{"formula": "Cu3 Ni1 Pt4", "sg": "P4/mmm", "xc": "MVS", "net moment [μB/atom]": 0.2}
{"formula": "Fe6 Pd1 Pt1", "sg": "Fm-3m", "xc": "PBEsol+SOC", "net moment [μB/atom]": 2.0}
{"formula": "Co1 Pd1 Pt2", "sg": "P4/mmm", "xc": "AM05+SOC", "net moment [μB/atom]": 0.7}
{"formula": "YFeB", "sg": "P4/nmm", "case": "at 4 GPa", "xc": "LDA", "net moment [μB/atom]": 0.0}
{"formula": "B2 O6 Sn1 V1", "sg": "R-3", "case": "-1.6% uniaxial strain along [0001]", "xc": "HSE06", "net moment [μB/atom]": 0.1}
{"formula": "Fe1 Mn2 Te4", "sg": "C2/m", "xc": "r²SCAN", "net moment [μB/atom]": 1.4}
{"formula": "Mn1 Pb4 Se2 Te3", "sg": "I4mm", "case": "-1.2% biaxial strain in the (001) plane", "xc": "HSE06", "remark": "not the ground state", "net moment [μB/atom]": 0.5}
{"formula": "MoFe3", "sg": "Cmcm", "xc": "HLE17", "remark": "doubtful", "net moment [μB/atom]": 1.7}
{"formula": "Bi2 Ni1 O8 Pt1", "sg": "P2/m", "xc": "PBEsol", "net moment [μB/atom]": 0.1}
{"formula": "Ca3 O6 Ru1", "sg": "C2/m", "xc": "PBEsol", "net moment [μB/atom]": 0.2}
{"formula": "Ga1 Mn4 V3", "sg": "R-3m", "xc": "PBEsol", "net moment [μB/atom]": 0.2}
{"formula": "Co2Pt", "sg": "P-3m1", "case": "+2% biaxial strain in the (0001) plane", "xc": "PBEsol", "net moment [μB/atom]": 1.3}
{"formula": "F6 Pt1 Ru1", "sg": "P312", "xc": "PBEsol", "net moment [μB/atom]": 0.0}
{"formula": "Co9 Ni1 Ta2", "sg": "P4/mmm", "xc": "LDA", "net moment [μB/atom]": 0.7}
{"formula": "VSnS3Se", "sg": "Ima2", "xc": "PBEsol", "net moment [μB/atom]": 0.1}
{"formula": "Co3 Pd1", "sg": "P-6m2", "xc": "MS2", "net moment [μB/atom]": 1.4}
{"formula": "As2 Ba2 Mn1 O2 Zn2", "sg": "I4/mmm", "case": "spins alternating (101) planes", "xc": "WC", "net moment [μB/atom]": 0.0}
{"formula": "C2 Si2 U3", "sg": "I4/mmm", "xc": "HISS", "net moment [μB/atom]": 0.8}
{"formula": "Fe2 Ge2 Y1", "sg": "I4/mmm", "xc": "MVS", "net moment [μB/atom]": 1.0}
{"formula": "Cr5 Cs1 S8", "sg": "C2/m", "case": "at 0.5 GPa", "xc": "r²SCAN", "net moment [μB/atom]": 1.1}
{"formula": "B2 cobalt monosilicide", "case": "-3% biaxial strain in the (001) plane", "xc": "r²SCAN", "net moment [μB/atom]": 0.3}
{"formula": "NiAl2", "sg": "Fm-3m", "case": "on the lattice of NiSi2", "xc": "LDA (VWN)", "net moment [μB/atom]": 0.0}
{"formula": "D03 Mn3Ga", "case": "at 3 GPa", "xc": "r²SCAN", "remark": "doubtful: the cell isn't fully relaxed", "net moment [μB/atom]": 0.5, "measured": "Mn3Ga (cubic D0_3, Fm-3m): saturation moment per atom = 0.133 μB (film, 300 K, on V-buffered MgO, possible atomic disorder)"}
{"formula": "Al1 Co1 Ir1 Mn1", "sg": "P4/nmm", "xc": "HSE06", "net moment [μB/atom]": 1.3}